1. reaction Mo(acac)3(g) + 9/2 N2H4(g) → Mo(s) + 9 HCN(g) + 6 CO(g) + 15 H2(g), acac: acetylacetonate: RPBE//rev-vdW-DF2 (remark: this method missed its lab check, putting depositions too far uphill) ZPE-uncorrected reaction energy (electronic energies only) 17.74 eV, reaction free energy at 200 °C with each gas at 1 bar -3.05 eV, reaction free energy at 300 °C with each gas at 1 bar -6.50 eV, reaction free energy at 400 °C with each gas at 1 bar -9.97 eV